La2Yb2Te5 [Pnma, No. 62] by r²SCAN+rVV10 => volume 32.4 Å³ per atom
Sr2ZnSeO6 [R-3m, No. 166] by DFT (r2SCAN) => ρ 5.69 g cm⁻³, ΔE vs. competing phases 78 meV atom⁻¹, E_coh 4.43 eV per atom
Cd3InCr8AsSe3S12 [Pm, No. 6] by DFT (r2SCAN) => ρ 4.60 g cm⁻³, ΔE vs. competing phases 27 meV atom⁻¹, E_coh 3.75 eV per atom
Fe2MnAl [P4/mmm, No. 123] by DFT (LDA) => spin-spiral twist rate from the generalised Bloch theorem 0 ° per nm
Mg3In4Te9 [C2, No. 5] by hybrid DFT (HSE06) => computed minimum vertical gap between the valence and conduction bands 1.82 eV
MgInSi [P-1, No. 2] by DFT (r2SCAN) => magnetic moment 0.00 μB per atom
VCr3Si8 [P4/mmm, No. 123] by DFT (r2SCAN) => bulk modulus 205 GPa
TiC6 [R-3m, No. 166], double counting: fixed, bands: r2scan, kelvin: 600 by r²SCAN+DMFT at 600 K with a fixed double counting, paramagnetic => computed paramagnetic-phase band gap from dynamical mean-field theory 0.0 eV, largest long-time local moment (z component, paramagnetic DMFT) 1.00 μ_B, highest DMFT-calculated instantaneous local moment along the quantization axis 1.73 μ_B
Ti2GeO3 [C2] by r²SCAN+U => computed band gap 0.38 eV
B6C2F12 [R-3] by rev-vdW-DF2 => magnetic moment 0.00 μB per atom
AuCr2SbO4 [P3, No. 143] by r²SCAN+U+rVV10 => E_form -1.75 eV per atom
MoRh2Cu [P21/m, No. 11] by DFT (r2SCAN) => computed band gap 0.00 eV
Au2Ga2SiO4 [R-3] by DFT (r2SCAN) => volume 16.8 Å³ per atom
Sc6Si [P63/mmc, No. 194] by DFT (r2SCAN) => volume 23.3 Å³ per atom
Y2TaO5 [Pnma] by DFT (r2SCAN) => volume 13.6 Å³ per atom
Be4BC2 [R-3m, No. 166] by DFT (r2SCAN) => magnetic moment 0.00 μB per atom
Cu2TaO3 [P2/c, No. 13] by DFT (r2SCAN) => magnetic moment 0.00 μB per atom
Sc4MgMn [F-43m, No. 216] by DFT (PBEsol) => ρ 3.44 g cm⁻³, ΔE vs. competing phases 103 meV atom⁻¹, total DOS at the Fermi energy 1.36 per eV per atom
YPtTiTe5 [P-1, No. 2] by r²SCAN+rVV10 (remark: the magnetic order is undecided) => largest local moment 0.69 μ_B, spontaneous magnetization 0.02 T, absolute DOS spin polarization at EF 2 %, min(E_non-FM) − EFM -21 meV per magnetic atom
LaCoC [P42/mmc, No. 131] by DFT (PBEsol) => ρ 6.97 g cm⁻³, ΔE vs. competing phases 107 meV atom⁻¹, total DOS at the Fermi energy 0.65 per eV per atom
Zn3Ge3N4 [P21] by DFT (r2SCAN) => volume 12.7 Å³ per atom
TiFe4ZnSi2 [P4/mmm, No. 123] by DFT (r2SCAN) (remark: the magnetic order is undecided) => largest local moment 1.48 μ_B, spontaneous magnetization 0.14 T, absolute DOS spin polarization at EF 14 %, min(E_non-FM) − EFM -19 meV per magnetic atom
MgMn2Ga [I4/mmm, No. 139] by DFT (r2SCAN) => E_form -0.08 eV per atom
Fe3Ni [Pm-3n, No. 223], double counting: fixed, bands: pbesol, kelvin: 600 by PBEsol+DMFT at 600 K with a fixed double counting => magnetic-ion contribution to the states at the poorer edge of the DMFT gap (0 if there is no gap or a wide band sets it) 0.00 %, DMFT average long-lived local moment per Fe atom 1.97 μ_B
Sr3MnTc2O9 [C2/c, No. 15] by r²SCAN+U => E_form -2.52 eV per atom
MgFeVO4 [Imma, No. 74] by hybrid DFT (HSE06) => largest local moment 4.00 μ_B, spontaneous magnetization 0.47 T
Y2Ni2S5 [Pnma, No. 62] by r²SCAN+rVV10 => magnetic moment 0.00 μB per atom
BePtSe3 [P3m1, No. 156] by r²SCAN+rVV10 => volume 19.7 Å³ per atom
KBiTe [R-3m, No. 166] by HSE06 with spin-orbit coupling => ΔEg (smallest vertical gap minus band gap, HSE06 with SOC) 0.00 eV, SOC-induced band gap narrowing (HSE06) -0.56 eV, HSE06 band gap without SOC 0.00 eV
CuHg3AlO5 [P21, No. 4] by r²SCAN+rVV10 => volume 14.4 Å³ per atom
Mg8VO9 [P-3m1] by r²SCAN+U => E_form -2.95 eV per atom
Be2CON2 [Pmn21, No. 31] by DFT (r2SCAN) => bulk modulus 217 GPa